First-principles data

When an O atom (bonded to 2 Ga and 1 Zn; 3.11 Å from the defect) at an O vacancy (charge +2; the missing O was bonded to 1 Ga and 2 Zn; nearest metals Ga at 2.5 Å, Zn at 2.8 Å, Zn at 2.9 Å, In at 3.0 Å and Ga at 3.7 Å) in low-density a-InGaZnO4 (ρ = 4.75 g/cm³) is calculated with LAK on r2SCAN geometries (remark: such values missed their lab check; a learned potential made the glass), the ¹⁷O quadrupolar coupling constant C_Q is 5.78 MHz.